Calculated properties

r2SCAN gives an O atom (bonded to 2 In and 2 Zn at 1.96 to 2.18 Å) in amorphous multicomponent oxide with In, Ga and Zn cations in a mole ratio of 3:1:2 (defect-free, melt-quenched sample 4) (remark: such values missed their lab check; a learned potential made the glass) a quadrupole coupling C_Q of ¹⁷O of 1.76 MHz and a field-gradient asymmetry η of 0.86.
transition-state theory on optB88-vdW//r2SCAN+rVV10 gives pentakis(dimethylamido)tantalum adsorbed on methylated amorphous SiO$_2$ as a model for SiOCH, with 2.8 Si–CH$_3$ nm⁻² and 1.4 OH nm⁻² (at a gas pressure of 10 Pa, in a 1.45 nm² simulation cell) (remark: not checked against measurements; one patch of a glass that a learned potential made; the slab may have a lower form) a log10 of the equilibrium fractional coverage by the intact molecule, ignoring reactions (250 °C) of -5.0.
HSE06 predicts that P$_{Zn}$ in ZnTe (space group #216) (remark: spin-orbit coupling matters here, and is left out) has a transition level above valence band (+1/0) of 1.15 eV, a transition level below conduction band (+1/0) of 1.18 eV, a transition level above valence band (0/-1) of 1.61 eV and a transition level below conduction band (0/-1) of 0.71 eV. Experiment gives ZnTe (F-43m) a defect level above the valence band of 63.5 meV (for P, acceptor).
LDA on r2SCAN+rVV10 geometries predicts that a free-standing (0001) film of 10 cation layers cut from wurtzite (P63mc) GaN (2×2 cell, with 3 × (OH⁻ added on the positive face and H⁺ added on the negative face) per 35 Å² cell) (remark: not checked against measurements) has a surface energy (mean of both faces, relative to the crystal and free H2O at 0 K) of 0.12 J/m2, an energy relative to the bulk wurtzite (P63mc) phase and free H2O at 0 K of 13.3 meV per cation and an energy change from the bare film (per pair of charges put on the faces, taking up H2O, negative if favorable) of -4.616 eV.
RPBE predicts that an O vacancy near the interface of amorphous Al2O3 on amorphous InGaZnO4 (0.4 Å into the amorphous Al2O3 from interface 2, total charge 0, reaction: the O vacancy + H2 → 2 H on its cations) (remark: one path at one site in one model; the H2 is bound to the site; not checked against measurements) has a reverse barrier of 1.09 eV.
PBEsol ΔSCF on r2SCAN+rVV10 geometries predicts that a surface Si atom (bonded to 3 N, and to Br of the adsorbate; 1.3 Å below the adsorbate-free surface's top heavy atom) beside reacted HfBr4 (split into Br3Hf (on N) and Br (on Si)) on amorphous Si3N4 with 4.3 NH2 and 4.3 NH per nm² (coverage 0.86 per nm²) (remark: its lab check passed, but had no case like this; one small patch, and a learned potential made the glass; the surface is metastable, as it has a lower form; other products may be lower) has a core-level Si 2p3/2 binding energy (from the vacuum level of the adsorbate-free surface, calibrated to one measured line) of 105.66 eV and a core-level Si 2p3/2 binding-energy shift (relative to the substrate's own line) of 0.56 eV.
r2SCAN gives a Ga atom (bonded to 4 O; 3.50 Å from the defect) at interstitial H (charge +1; as a hydroxyl; nearest metals Zn at 2.5 Å, Zn at 2.6 Å, In at 2.7 Å, Zn at 2.9 Å and Zn at 3.0 Å) in melt-quenched amorphous InGaZnO$_4$ (quench rate 3 K/ps) (remark: not checked against measurements; a learned potential made the glass; without the cell's charged background, about 0.2 eV higher per unit of positive charge; with the core hole its sign may differ) an initial-state Ga 1s binding-energy shift (relative to its element's mean in the defect-free film) of -0.30 eV and an initial-state Ga 1s binding-energy shift (relative to the same atom without the defect) of 0.01 eV.
ωB97M-V//ωB97X-D3(BJ) predicts that gaseous W(OH)4 (name: tetrahydroxotungsten) (remark: not checked against measurements) has a vertical ionization energy of 7.40 eV, an adiabatic ionization energy of 6.66 eV, an adiabatic electron affinity of 0.81 eV and an anion vertical detachment energy of 1.50 eV.
r2SCAN gives Mg-for-Cu substitution in amorphous Cu$_{50}$Ta$_{50}$ (averaged over the different sites) (remark: not checked against measurements; a learned potential made the glass; only 2 sites gave a value) a substitution energy (against bulk Mg and bulk Cu) of 0.80 eV.
detailed balance with unit sticking on optB88-vdW//rev-vdW-DF2 predicts that Ni(EtCp)2 adsorbed on Si-terminated NiSi2(111) (remark: the same calculation in rev-vdW-DF2 missed its lab check on binding energies) has a log10 of the desorption rate constant in s⁻¹ (200 °C) of 3.4, a log10 of the desorption rate constant in s⁻¹ (300 °C) of 6.2 and a log10 of the desorption rate constant in s⁻¹ (400 °C) of 8.2.
PW6B95-D3(BJ)//ωB97X-D3(BJ) gives WO$_3$ + CO → WO$_2$ + CO$_2$ (O transfer, gas phase) (remark: the same calculation in ωB97M-V missed its lab check on activation energies; DFT didn't confirm the whole path) a transition-state enthalpy at 298 K (relative to the separated reactants, singlet path, step 1 of 2) of -72.0 kJ/mol.
harmonic transition-state theory on RPBE//rev-vdW-DF2 gives the reaction Mo(N(CH3)2)4* → Mo(N(CH3)2)3* + N(CH3)2* on Mo(110) precovered with 3.4 C2H5 per nm² (1.75 nm² cell) (remark: may be too fast, as any rise to the separated fragments isn't counted; the reactant is unbound in this method, so this means little) a log10 of the forward rate constant in s⁻¹ (200 °C) of 8.0, a log10 of the forward rate constant in s⁻¹ (300 °C) of 8.9 and a log10 of the forward rate constant in s⁻¹ (400 °C) of 9.5.
rev-vdW-DF2 on r2SCAN+rVV10 geometries predicts that the reaction Si-O + HF → Si-F + H-O of one molecule with one Si-O bond in hydrogen-free silicon oxycarbide glass with 9 atomic percent carbon (simulated as Si$_{42}$C$_{10}$O$_{64}$) (attack on the Si of an SiO4 unit at one 1.67 Å bond chosen for a low saddle point, leaving O shared by 2 Si with a bridging angle of 133°) (remark: not checked against measurements; the glass is a bond-switching model) has an energy of the molecule beside the bond before it reacts (relative to the free gas and the empty glass) of -0.50 eV.
scalar-relativistic r2SCAN gives the Ag–I pair (neutral atoms, isolated) (lowest electronic state found, interaction energy divided by the bare nuclear Coulomb repulsion) (remark: not checked against measurements) a screening function (2.4 Å apart) of -0.000172.
r2SCAN + T-matrix and Boltzmann transport gives N$_{Si}$ in diamond cubic Si (space group #227) (charge state -1, off-center N, free-carrier scattering neglected) (remark: this method missed its lab check on dopants that give free carriers) a threshold defect concentration (lowering the lattice thermal conductivity at 300 K by 10%) of 3.9e+18 cm⁻³ and a threshold defect concentration (lowering the lattice thermal conductivity at 300 K by 50%) of 6.6e+19 cm⁻³.
rev-vdW-DF2 predicts that gaseous Nb4F20 (from the crystal with space group C2/m, 1 formula unit per primitive cell) has a dipole moment of 0.00 D and a mean Nb-F bond length of 1.934 Å.
HISS predicts that a stack of HfSiO4 on Si(001) (interface 2, the lower (001) face of Si against HfSiO4) (remark: one small model of the interface; the same calculation in HSE06 missed its lab check) has a valence band offset (VBM of Si less that of amorphous HfSiO4) of 3.78 eV and a conduction band offset (CBM of amorphous HfSiO4 less that of Si) of 1.55 eV.
rev-vdW-DF2 predicts that a stack of α-In2Se3 (fourfold side down), α-In2Se3 (fourfold side down) and α-In2Se3 (fourfold side up) (bottom to top) in AbBcA CaAbC BaCcB stacking (anion positions in capital letters, lowest atomic plane first) (remark: not checked against measurements; rough, as the gap is nearly or fully closed) has a spacing between the facing atomic planes of layers 1 and 2 (from the bottom) of 3.041 Å and a spacing between the facing atomic planes of layers 2 and 3 (from the bottom) of 2.907 Å.
B2GP-PLYP-D3(BJ)//ωB97X-D3(BJ) gives gaseous BCl3(NCMe) (name: (acetonitrile)trichloroboron) (remark: not checked against measurements) a vertical ionization energy of 9.98 eV, an adiabatic ionization energy of 9.56 eV, an adiabatic electron affinity of 1.24 eV and an anion vertical detachment energy of 2.92 eV.
HSE06 on r2SCAN geometries gives a Zn atom (neighbours O at 1.97, 2.03, 2.09 and 2.10 Å; H at 1.70 Å; nearest metal Zn at 2.95 Å; 1.7 Å from the defect) at interstitial H (charge 0; as H on metal; nearest metals Zn at 1.7 Å, In at 2.3 Å, Zn at 2.5 Å, Ga at 2.6 Å and Ga at 3.2 Å) in amorphous multicomponent oxide with In, Ga and Zn cations in a mole ratio of 1:3:6 (remark: a learned potential made the glass; the structure isn't a minimum in HSE06; this form is never the stable one in HSE06) a net s spin on the atom (in its PAW sphere) of -0.011 electrons, a net p spin on the atom (in its PAW sphere) of 0.009 electrons and a net d spin on the atom (in its PAW sphere) of 0.058 electrons.
PBEsol gives the band of the bend of OH bonded to two Hf (mixed with the bend of CH bonded to two C; the higher in wavenumber of 2 such; one mode per cell) at the reacting site after the step OH* + aniline → NHPh* + H2O on hydroxylated monoclinic HfO$_2$($\bar{1}$11) slab carrying 2.3 bridging and 2.3 terminal OH groups per square nanometer (slab model with a cell area of 1.3 nm²) (remark: not checked against measurements; the product may have lower forms) an infrared intensity (per cell, field normal to the surface) of 3.1 km/mol.
RPBE predicts that a single Mo adatom on two layers of pseudomorphic Ag on W(110) (remark: the same calculation in r2SCAN+rVV10 missed its lab check on metal adatoms; the added element's arrangement is assumed) has an adsorption energy from the free atom (negative if bound) of -1.606 eV.
transition-state theory on r2SCAN+rVV10 gives (diisopropylamino)silane adsorbed on bare Cu(111) (0.88 nm² cell) a Arrhenius activation energy of molecular desorption (250 °C) of 1.23 eV, a log10 of the prefactor of molecular desorption in s⁻¹ (250 °C) of 18.7, a log10 of the rate constant of molecular desorption in s⁻¹ (150 °C) of 4.0, a log10 of the rate constant of molecular desorption in s⁻¹ (250 °C) of 6.8, a log10 of the rate constant of molecular desorption in s⁻¹ (350 °C) of 8.7 and a log10 of the rate constant of molecular desorption in s⁻¹ (450 °C) of 10.0.
CCSD(T)//ωB97X-D3(BJ) predicts that the gas-phase dissociative electron attachment e⁻ + Ag(N2) → Ag⁻ + N2 (remark: not checked against measurements) has a thermochemical threshold energy at 0 K of -1.27 eV.
r2SCAN-D4//ωB97X-D3(BJ) (ωB97X-V for some structures) gives the gas-phase reaction MoO2Br2 + Si(NH2)4 → MoO(NHSi(NH2)3)(OH)Br2 (second reactant: a molecular model of an amino group; surface modeled: silicon nitride) (remark: not checked against measurements; another of the model's groups binds in the highest saddle, which may lie too low) an activation enthalpy at 298 K (from separated reactants, singlet path) of 44.5 kJ/mol.
CCSD(T)//ωB97X-D3(BJ) gives the fragmentation of gaseous CoF$_2$(OH) into CoF$_2$ and OH⁻ upon electron capture (remark: not checked against measurements) a thermochemical threshold energy at 0 K of 0.46 eV.
r2SCAN-D4/SMD//B3LYP-D4 with 12 explicit outer waters gives the aqueous complexation of [Ga(H$_2$O)$_6$]³⁺ with the dianion C$_2$H$_6$O$_7$P$_2$²⁻ yielding [Ga(C$_2$H$_6$O$_7$P$_2$)(H$_2$O)$_4$]⁺ plus 2 H$_2$O (ligand, in any protonation state: 1-hydroxyethane-1,1-diphosphonate) (remark: the same calculation in ωB97M-V/SMD missed its lab check; the method's mean absolute error on like measurements is 1.9 log units) a log10 of the binding constant at 25 °C of 8.1.
PBEsol predicts that Al_3 cluster on the clean α-Al$_2$O$_3$(0001) surface (lowest-lying isomer found, unreacted with the support) (remark: the same calculation in r2SCAN+rVV10 missed its lab check) has a binding energy per atom against isolated adatoms (positive if bound) of 0.30 eV, an energy to detach one atom as an isolated adatom of 0.79 eV, an energy per atom relative to the bulk metal of 0.77 eV and a binding energy per atom against free atoms (positive if bound) of 3.04 eV.
BEEF-vdW on rescaled rev-vdW-DF2 geometries gives Ge in place of one Co atom 0.9 Å below the Co/Si-terminated CoSi(100) surface (Ge relaxes off the site) (remark: the same calculation in rev-vdW-DF2 missed its lab check on pure metals) a segregation energy (from the like site 4.3 Å deep, negative if this site is favored) of -2.78 eV.
DD-RSH-CAM predicts that interstitial Na in alpha-AlF3 (space group R-3c) has a distance from the Na atom to its nearest neighbour, F (charge +1) of 2.19 Å and a distance from the Na atom to its nearest neighbour, F (charge 0) of 2.19 Å.
rev-vdW-DF2 predicts that the (101) surface of Rh2Si (space group Pnma) (outer planes as cut: Rh/Rh/Si/Rh at depths of 0.0/0.2/0.5/0.8 Å, axes: 5.5 × 3.9 × 7.4 Å) (remark: not checked against measurements) has a work function of 4.97 eV.
B3LYP-D4/C-PCM gives the first transition state in the aqueous cleavage of the B-O bond of B(OH)2-OSi(OH)3 (a cluster model of borosilicate glass) by water (3 further explicit waters, in pure water, associative path; at this point: B-O forms) a B-O distance (bond to the leaving group) of 1.395 Å, a magnitude of the imaginary frequency of 230 cm-1, a B-O distance (forming bond) of 2.007 Å and an angle between the forming bond and the bond to the leaving group of 101 degrees.